{"compound": "trigonal ordered W₀.₅Mo₀.₅S₁.₂₅Te₀.₇₅", "space_group": "P3m1", "system": "-2.4% uniaxial strain along [11-20], other dimensions held", "method": "rev-vdW-DF2", "calculated E_gap [eV]": 0.20}
{"compound": "cubic Na₃TeF", "space_group": "Pm-3m", "system": "+1.5% biaxial strain in the (001) plane", "method": "revTPSS", "volume [Å3/atom]": 21.1}